[PET-MAD-S 1.6 (machine-learned potential)] Al10Cu2MoW3 in #123, Pb incorporated on the Al sublattice (next to 6 Al, 2 Cu, 1 Mo and 3 W), 1 out of 20: substitution energy = 2.59 eV
[PET-OMAD-S (machine-learned potential)] In2Cu3Pd3 in #47, Sn incorporated on the In sublattice, 1 out of 8: substitution energy = 0.01 eV
[r²SCAN+rVV10] PtRhGe in #216, Pd incorporated on the Rh sublattice, 1 out of 8: substitution energy = -0.03 eV
[PET-OMat-S (machine-learned potential)] IrGe4 in #152, Fe incorporated on the Ir sublattice, 1 out of 6: substitution energy = 0.91 eV
[PBEsol] Ti2C in #141, Pb incorporated on the Ti sublattice, 1 out of 16: substitution energy = 3.51 eV
[r2SCAN] GaIn5Sb6 in #1, Pb incorporated on the In sublattice (site 2 of 3), 1 out of 15 (remark: doubtful: it includes the strain energy of another functional's geometry): substitution energy = 1.02 eV
[PBEsol] B3 AlSb, Nb incorporated on the Al sublattice, 1 out of 16: substitution energy = 2.55 eV
[LDA] SnH2F2 in #4, In incorporated on the Sn sublattice, 1 out of 6 (remark: doubtful: it includes the strain energy of another functional's geometry): substitution energy = 0.97 eV
[PET-OMAD-S (machine-learned potential)] TiIrCo2 in P4/mmm, Hf substituting for Ti, 1 in 8: substitution energy = 0.22 eV
[LDA] Pt2YCa in #225, Al incorporated on the Pt sublattice, 1 out of 16 (remark: doubtful: it includes the strain energy of another functional's geometry): substitution energy = 1.85 eV
[PET-OMAD-S (machine-learned potential)] YCo2AlC in Cmcm, Hf substituting for Y, 1 in 6: substitution energy = 0.34 eV
[LDA] Zr3MgN in #47, As incorporated on the N sublattice, 1 out of 6 (remark: doubtful: it includes the strain energy of another functional's geometry): substitution energy = 4.50 eV
[r2SCAN] open-framework Si (Si24), Na on a lattice site (site 2 of 3), 1 out of 36: substitution energy = 2.88 eV
[PET-OMat-S+D3(BJ) (machine-learned potential)] WSc6Sb2 in #157, Zr incorporated on the Sc sublattice (11-fold site), 1 out of 18: substitution energy = 0.29 eV
[r2SCAN] TiTa2Mo6 in P-31m, Cr substituting for Mo, 1 in 18: substitution energy = 0.81 eV
[PET-OMat-S+D3(BJ) (machine-learned potential)] Cs2KInCl6 in Fm-3m, Hg substituting for In, 1 in 4: substitution energy = 3.42 eV
[HSE06] Al2Cu4HfCa in #187, Mo incorporated on the Hf sublattice, 1 out of 4: substitution energy = 1.89 eV
[HSE06] cubic CaSiO3 perovskite in #221, Co incorporated on the Ca sublattice, 1 out of 7 (remark: doubtful: the cell's symmetry or starting geometry may have kept it from a lower structure): substitution energy = 5.26 eV
[rVV10] 2H-MoSe2 in #194, Y incorporated on the Mo sublattice, 1 out of 8: substitution energy = 0.28 eV
[PBEsol] SrP in P-62m, S substituting for P (site 1 of 2), 1 in 18: substitution energy = -0.68 eV
[vdW-DF2] Rh3ScC in #221, Ti incorporated on the Sc sublattice, 1 out of 8 (remark: doubtful: it includes the strain energy of another functional's geometry): substitution energy = 1.45 eV
[r2SCAN] ZrPtSi in Pnma, As substituting for Si, 1 in 8: substitution energy = 0.57 eV
[HSE06] YBaBSe4 in #11, I incorporated on the Se sublattice (site 1 of 3), 1 out of 16: substitution energy = 1.03 eV
[r2SCAN] Ga5InN5As in #8, Si incorporated on the Ga sublattice (site 2 of 5), 1 out of 15: substitution energy = 0.11 eV
[PBEsol] rhombohedral MoB2, Sn incorporated on the Mo sublattice, 1 out of 8: substitution energy = 5.18 eV
[r²SCAN+SOC] WTaN in #129, Nb incorporated on the Ta sublattice, 1 out of 8: substitution energy = -0.10 eV
[SevenNet-l3i5 (machine-learned potential)] Ga2In3N5 in #44, O incorporated on the N sublattice (site 3 of 3), 1 out of 15: substitution energy = -2.41 eV
[PBEsol] Al9Hf2Sc in #123, Pb incorporated on the Al sublattice (site 4 of 4), 1 out of 36: substitution energy = 1.56 eV
[AM05] matlockite-type CaHCl, Se incorporated on the Cl sublattice, 1 out of 16 (remark: doubtful: it includes the strain energy of another functional's geometry): substitution energy = 2.81 eV
[PBEsol] AlGaMgO4 in #8, Zn incorporated on the Al sublattice (6-fold site), 1 out of 8: substitution energy = 5.86 eV
[PET-OMat-S (machine-learned potential)] Zn2Pd3Hf3 in #193, Ni incorporated on the Zn sublattice, 1 out of 8: substitution energy = 0.42 eV
[r2SCAN] VAg2AsO6 in #2, Hf incorporated on the vanadium sublattice, 1 out of 4 (remark: doubtful): substitution energy = -1.23 eV